Simulation summary

Compound  Symmetry  Method  Second-order elastic constant C44 [GPa]  Voigt-Reuss-Hill Poisson ratio ν_VRH  Polycrystalline longitudinal elastic wave velocity v_l [km s⁻¹]  Speed of sound (shear waves, polycrystal) [km s⁻¹]  Debye temperature Θ_D from the average sound velocity [K]
AuY2Mg  P4/mmm  MACE-MPA-0 (machine-learned potential)  32.79  0.298  3.616  1.939  219.4